Simulation summary

* single Al atom on free-standing ML 1T-ZrS2 with a top-bottom S vacancy pair at the shortest possible separation: RPBE on r2SCAN+rVV10 geometries (remark: not checked against measurements; the empty opening is metastable) energy barrier for passing through the monolayer from the landing site 0.92 eV